* Cu₃AsS₄ (P4̄3m, cubic): AM05 DOS near E_F (about ±0.4 eV) 0.396 states/eV per atom
* Ti₄TaW₁₃ (Cm, monoclinic), two widely spaced dopants: vdW-DF-cx DOS near E_F (about ±0.4 eV) 0.781 states/eV per atom
* TaMoN (P4/nmm, tetragonal): DFT-HSE06 DOS near E_F (about ±0.4 eV) 0.216 states/eV per atom
* cubic Laves phase TiCr₂, Mn on the Cr site, substitution level 1/16: vdW-DF-cx DOS near E_F (about ±0.4 eV) 0.663 states/eV per atom
* LiAl₃Cu₁₂ (Im3̄m, cubic): AM05 DOS near E_F (about ±0.4 eV) 0.295 states/eV per atom
* TaWMoP₃ (P6̄m2, hexagonal), Ag on the Mo site, substitution level 1/6: DFT-PBEsol DOS near E_F (about ±0.4 eV) 0.400 states/eV per atom
* double perovskite Ba₂FeWO₆ (Fm3̄m, cubic), Cu on the Fe site, substitution level 1/4: r²SCAN+rVV10 (remark: doubtful: the run may have ended in a false, metastable or unconverged electronic or spin state) DOS near E_F (about ±0.4 eV) 0.226 states/eV per atom, spin polarization around the Fermi energy -92.55 %
* Ru₅Co₂ (R3̄m, rhombohedral): DFT-r2SCAN DOS near E_F (about ±0.4 eV) 1.033 states/eV per atom, spin polarization around the Fermi energy -16.74 %, max. atomic spin moment m_s 1.939 μ_B